Crystal  Space group  System  Theory  CH3 adsorption energy E_ads calculated within the random-phase approximation (RPA) [eV]
AlFeCo2  No. 225  (110)-oriented surface, sites: 1  RPA, on RPBE's structures  0.20